Calculated properties

Within r2SCAN, an O vacancy near the interface of monoclinic HfO2 with its (001) face on amorphous SiO2 (site bonded to 4 Hf atoms, 2.5 Å on the monoclinic HfO2 side of interface 1) (remark: one site in one model; the same calculation in HSE06 missed its lab check) is found to have an E(+2/0) − Ev, m-HfO2 of 2.78 eV and an E(0/-1) − Ev, m-HfO2 of 4.26 eV.